Calculated properties

* monoclinic Y3ScPt4Ag4 in Cm, monoclinic: DFT (PBEsol) volume 19.2 Å³ per atom
* tetragonal Nb3As2 in P4/m, tetragonal: SevenNet-l3i5 (machine-learned potential) (remark: without LO-TO splitting) top optical phonon 280 cm⁻¹
* tetragonal MgAg2MoSe4 in I-4, tetragonal: AM05 (remark: not the ground state) volume 25.7 Å³ per atom
* tetragonal Ti2Mo5 in I4/mmm, tetragonal: HSE06 hybrid DFT energy of formation -0.09 eV per atom